DFT (LDA) gives TiCu2 (P6/mmm) a D(E) averaged from about 0.2 eV below to about 0.2 eV above E_F of 0.697 states/eV per atom, a mean carrier speed at the Fermi energy of 4.092 10⁵ m/s, a Hill shear modulus of 68.11 GPa, a Young's modulus (Voigt–Reuss–Hill average) of 180.1 GPa, a C11 of 300.3 GPa and a C12 of 135.7 GPa. mBEEF predicts that β1-Cu3Al (Fm-3m, no. 225) (+2% strain applied along the [001] axis) has a D(E) averaged from about 0.2 eV below to about 0.2 eV above E_F of 0.254 states/eV per atom and a mean carrier speed at the Fermi energy of 12.35 10⁵ m/s. r²SCAN+rVV10 predicts that tetragonal ZrIr2Ni (P4/mmm, no. 123) has a D(E) averaged from about 0.2 eV below to about 0.2 eV above E_F of 0.720 states/eV per atom and a mean carrier speed at the Fermi energy of 4.139 10⁵ m/s. r²SCAN+rVV10 predicts that tetragonal HfTaNbRu3 (P4mm, no. 99) has a D(E) averaged from about 0.2 eV below to about 0.2 eV above E_F of 0.774 states/eV per atom. DFT-r2SCAN gives CdRh2In (Fm-3m) a D(E) averaged from about 0.2 eV below to about 0.2 eV above E_F of 0.348 states/eV per atom and a mean carrier speed at the Fermi energy of 6.335 10⁵ m/s. optB88-vdW predicts that tetragonal Ir2Cu (I4/mmm, no. 139) has a D(E) averaged from about 0.2 eV below to about 0.2 eV above E_F of 1.054 states/eV per atom and a mean carrier speed at the Fermi energy of 3.563 10⁵ m/s. DFT-PBEsol gives SrPt6B2 (P6/mmm) a D(E) averaged from about 0.2 eV below to about 0.2 eV above E_F of 0.273 states/eV per atom, a Hill shear modulus of 46.26 GPa, a Young's modulus (Voigt–Reuss–Hill average) of 127.8 GPa, a C11 of 268.5 GPa, a C12 of 139.2 GPa and a C13 of 102.0 GPa. optB88-vdW predicts that orthorhombic ordered Hf0.75Ti0.25Ir (Imm2, no. 44) (biaxially strained by -1.5% in the (100) plane) has a D(E) averaged from about 0.2 eV below to about 0.2 eV above E_F of 0.713 states/eV per atom. TASK predicts that rocksalt InP (Fm-3m, no. 225) ((110) biaxial strain, ε_∥ = +1%, ε_⊥ = 0) has a D(E) averaged from about 0.2 eV below to about 0.2 eV above E_F of 0.472 states/eV per atom and a mean carrier speed at the Fermi energy of 6.687 10⁵ m/s. r²SCAN+rVV10 gives 1T-MnSe2 ((0001) biaxial strain, ε_∥ = +2.25%, ε_⊥ = 0) a D(E) averaged from about 0.2 eV below to about 0.2 eV above E_F of 0.263 states/eV per atom, a mean carrier speed at the Fermi energy of 4.421 10⁵ m/s, a near-E_F spin polarization of 77.87 %, a maximum spin magnetic moment on a single atom of 3.520 Bohr magnetons, an E_strain of 8.509 meV per atom and a mean in-plane stress (negative in compression) of 2.775 GPa. When unstrained MnSe2 (cubic, Pa-3) is measured, the ordered moment is 5 μB (for Mn, 4.2 K). DFT-r2SCAN gives rhombohedral W2Nb5 (R-3m, no. 166) a D(E) averaged from about 0.2 eV below to about 0.2 eV above E_F of 1.038 states/eV per atom. DFT-r2SCAN predicts that rocksalt WC has a D(E) averaged from about 0.2 eV below to about 0.2 eV above E_F of 0.511 states/eV per atom.